Computed values

1. vacancy-compensated In-doped Pca2₁ ZrO2, In on 6.25% of cation sites and vacancies on 1.56% of O sites, clamped to the polar phase's (111) plane at -2% biaxial strain, in its own lowest orientation, one quasi-random Zr30In2O63 cell: r2SCAN+rVV10 mean qB(In) 2.01 e, mean qB(Zr) 2.68 e, mean qB(O) -1.34 e